According to HSE06 with charge correction, and PBE+U band edges corrected to HSE06, Hg in Al12Ga20In4N36 has a PL emission energy of 2.17 eV.